We ran r²SCAN ΔSCF on r²SCAN+rVV10 geometries on an O atom (in C4FeO4; bonded to C, and to Hf of the surface; one of 2 alike) of the adsorbed product of the step Fe(CO)5 → Fe(CO)4* + CO on hydroxyl-covered monoclinic HfO2(-111) with OH densities of 2.3 nm⁻² (terminal) and 2.3 nm⁻² (bridging) (coverage 0.76 per nm²) (remark: not checked against measurements; the product may have lower forms) and found that its ΔEIS(O 1s) relative to O bonded to C in gaseous Fe(CO)5, averaged over 5 such O atoms is -0.14 eV.